{"formula": "boron nitride (BN)", "sg": "F-43m", "case": "struck B lattice atom, bonded to 4 N, 184-atom cell at 0 K, kicked about 3° off [110], 38° from pointing at a bonded neighbour, on a line that passes 0.1 Å from the B atom 2.5 Å ahead", "xc": "r²SCAN molecular dynamics", "farthest excursion of the struck atom (after a recoil of 74 eV) [Å]": 3.80, "farthest excursion of the struck atom (after a recoil of 81 eV) [Å]": 3.78, "farthest excursion of the struck atom (after a recoil of 88.7 eV) [Å]": 3.79}